Computed values

## clean TiN(100), tricarbonyl(trimethylenemethane)ruthenium adsorbed on a full inhibitor layer of pyrrole (bound by pyrrole → C4H4N* + ½ H2; 3.9 per nm²), at a gas pressure of 10 Pa, in a 1.78 nm² simulation cell
transition-state theory on optB88-vdW//r2SCAN+rVV10 results
remark: not checked against measurements; with estimated vibrations
log10(θ) at adsorption-desorption equilibrium for the intact molecule, 250 °C, reactions ignored: -4.4

## bare Ru(0001), tricarbonyl(2,3-dimethylbutadiene)ruthenium adsorbed on a full inhibitor layer of trimethoxy(propyl)silane (bound by Si(nPr)(OMe)3 → SiC6H15O3* + ½ H2; 1.9 per nm²), 1.57 nm² cell, gas at 10 Pa
transition-state theory on rev-vdW-DF2//r2SCAN+rVV10 results
remark: not checked against measurements; with estimated vibrations
log10(θ) at adsorption-desorption equilibrium for the intact molecule, 250 °C, reactions ignored: -11.4

## OH-terminated amorphous SiO$_{2}$ (4.1 OH nm⁻²), bis(cyclopentadienyl)dimethylhafnium adsorbed on a full inhibitor layer of trimethoxy(propyl)silane (bound by Si(nPr)(OMe)3 + H* → SiC5H13O2* + CH4O; 2.8 per nm²), less one molecule per cell,, at a gas pressure of 10 Pa, in a 1.45 nm² simulation cell
transition-state theory on optB88-vdW//r2SCAN+rVV10 results
remark: not checked against measurements; one patch of a glass that a learned potential made; the slab has a lower form; with estimated vibrations
log10(θ) at adsorption-desorption equilibrium for the intact molecule, 250 °C, reactions ignored: -4.5

## amorphous Si$_{3}$N$_{4}$ with F and NH surface densities of 4.3 and 4.3 nm⁻², respectively, RuO4 adsorbed, at a gas pressure of 10 Pa, in a 1.16 nm² simulation cell
transition-state theory on rev-vdW-DF2//r2SCAN+rVV10 results
remark: not checked against measurements; one patch of a glass that a learned potential made; the slab has a lower form
log10(θ) at adsorption-desorption equilibrium for the intact molecule, 250 °C, reactions ignored: -7.5

## bare Cu(111), pentakis(dimethylamido)tantalum adsorbed, 0.88 nm² cell, gas at 10 Pa
transition-state theory on r2SCAN+rVV10 results
remark: crowded by its periodic images
log10(θ) at adsorption-desorption equilibrium for the intact molecule, 250 °C, reactions ignored: -1.7

## OH-terminated amorphous Al$_{2}$O$_{3}$ (7.2 OH nm⁻²), Mo(C6H6)2 adsorbed on a full inhibitor layer of acetic acid (bound by AcOH + OH* → C2H3O2* + H2O; 5.4 per nm²), less one molecule per cell,, at a gas pressure of 10 Pa, in a 1.11 nm² simulation cell
transition-state theory on HSE06-D3(BJ)//r2SCAN+rVV10 results
remark: not checked against measurements; a structure isn't fully relaxed; one patch of a glass that a learned potential made; the reference layer relaxed to a lower form; the slab has a lower form; with estimated vibrations
log10(θ) at adsorption-desorption equilibrium for the intact molecule, 250 °C, reactions ignored: -5.7

## clean (110) surface of tungsten, MoCl5 adsorbed on a full inhibitor layer of 1,2-ethanedithiol (bound by ethanedithiol → C2H4* + 2 S* + H2; 2.0 per nm²), at a gas pressure of 10 Pa, in a 1.48 nm² simulation cell
transition-state theory on optB88-vdW//r2SCAN+rVV10 results
remark: not checked against measurements; with estimated vibrations
log10(θ) at adsorption-desorption equilibrium for the intact molecule, 400 °C, reactions ignored: -5.4

## OH-terminated amorphous HfO$_{2}$ (6.7 OH nm⁻²), bis(ethylcyclopentadienyl)ruthenium adsorbed on a full inhibitor layer of acetic acid (bound by AcOH + OH* → C2H3O2* + H2O; 6.7 per nm²), at a gas pressure of 10 Pa, in a 1.19 nm² simulation cell
transition-state theory on rev-vdW-DF2//r2SCAN+rVV10 results
remark: not checked against measurements; one patch of a glass that a learned potential made; with estimated vibrations
log10(θ) at adsorption-desorption equilibrium for the intact molecule, 250 °C, reactions ignored: -8.9